We ran GGA-PBEsol on the (010) surface plane of orthorhombic zirconium(IV) oxide (ZrO2) (Pnma) (4.0 Å thin film) and found that its surface energy is 0.55 J/m2. When ZrO2 (monoclinic, P21/c) is measured, the mean surface energy is 2.9 J/m² (surface enthalpy, hydrated surface, averaged over facets, calorimetry on nanoparticles).
When the (110) surface plane of L10 AuCu (P4/mmm) (8.1 Å thin film) is calculated with GGA-PBE, the surface energy is 1.11 J/m2.
When the (001) surface of Ni3In2Bi2 (C2/m) (5.1 Å film) is calculated with PET-OMat-S (machine-learned potential), the surface energy is 0.64 J/m2.
We ran GGA-PBE on the (100) surface plane of alpha-cristobalite-like carbon dioxide (6.1 Å thin film) and found that its surface energy is -0.75 J/m2.
We ran PET-OMAD-S (machine-learned potential) on the (11-20) surface plane of trigonal magnesium silicon nitride (MgSiN2) (P3m1) (10.8 Å thin film) and found that its surface energy is 0.88 J/m2.
We ran GGA-PBE on the (110) surface plane of CsCl-type CoFe (4.0 Å thin film) (remark: doubtful: it includes the strain energy of another functional's geometry) and found that its surface energy is 2.61 J/m2.
When the (101) surface of gamma-TiCu (P4/nmm) (11.1 Å film) is calculated with PET-OMAD-S (machine-learned potential), the surface energy is 2.32 J/m2.
When the (100) surface plane of tetragonal TaNbN (P4/nmm) (7.9 Å thin film) is calculated with GGA-PBEsol (remark: doubtful: it includes the strain energy of another functional's geometry), the surface energy is 2.67 J/m2.
We ran PBE+D3 on the (11-20) surface of Al2PAs (R3m) (9.9 Å film) (remark: doubtful: it includes the strain energy of another functional's geometry) and found that its surface energy is 1.01 J/m2.
When the (100) surface plane of tetragonal SrYCoO4 (I4mm) (9.2 Å thin film) is calculated with GGA-PBEsol, the surface energy is 1.28 J/m2.
We ran GGA-PBEsol on the (11-20) surface plane of hexagonal CrNi3 (P-6m2) (3.7 Å thin film) and found that its surface energy is 2.85 J/m2.
We ran GGA-PBEsol on the (11-20) surface plane of rhombohedral ZrRuN2 (R-3m) (8.2 Å thin film) and found that its surface energy is 3.14 J/m2.
We ran GGA-PBE on the (11-20) surface plane of trigonal Ga3PAsSb (P3m1) (8.1 Å thin film) (remark: doubtful: it includes the strain energy of another functional's geometry) and found that its surface energy is 0.45 J/m2.
When the (11-20) surface of L11 NiCu (R-3m) (8.8 Å film) is calculated with SevenNet-0 (machine-learned potential), the surface energy is 1.71 J/m2.
When the (110) surface plane of tetragonal MnPdNiAl (P4mm) (8.3 Å thin film) is calculated with GGA-PBEsol (remark: doubtful: it includes the strain energy of another functional's geometry), the surface energy is 1.67 J/m2.
We ran GGA-PBE on the (10-10) surface plane of trigonal HfTi2N3 (P-3m1) (5.4 Å thin film) and found that its surface energy is 2.58 J/m2.